formula  symmetry  case  functional  remark  result
rock-salt silver fluoride  -  -1.2% uniaxial strain along [001]  PBEsol  doubtful  density of states within about 0.2 eV of the Fermi level 0.235 states/eV per atom
tetragonal Fe2HfBaSi2  P4mm, no. 99  +1.6% biaxial strain in the (100) plane, other dimensions held  LDA  -  density of states within about 0.2 eV of the Fermi level 0.718 states/eV per atom; energy relative to the unstrained cell 4.624 meV/atom; mean in-plane stress, positive in tension 2.418 GPa